- In3Ga2P5 (C2), (100) surface, 18.0 Å film: HSE06@PBE calculated lowest direct band-gap energy E$_{dir}$ 1.831 eV